Formula & Space group & Theory & Permittivity at 633 nm (ε1) & Permittivity at 633 nm (ε2) \\
\hline
rhombohedral BaIr$_2$PdGa$_4$ & R-3m & r2SCAN meta-GGA & -4.7 & 15 \\
tetragonal BaPdAuGaSn & P4/nmm & r2SCAN meta-GGA & -9.4 & 15 \\
orthorhombic Mg$_2$NiPdAs$_2$ & Ibam & r2SCAN meta-GGA & 4.4 & 4.0 \\
orthorhombic Y$_2$Mn$_5$B$_4$ & Fmmm & r2SCAN meta-GGA & 4.8 & 17 \\
tetragonal PaTc$_2$Ga & P4/mmm & r2SCAN meta-GGA & 9.3 & 22 \\
Ac3Al4Si6 & P-3m1 & r2SCAN meta-GGA & 5.3 & 14 \\
CuIn2Se4 & I-4 & r2SCAN+rVV10 & 5.4 & 0.93 \\
hexagonal Mn$_2$Sn & P6$_3$/mmc & r2SCAN meta-GGA & -3.0 & 19 \\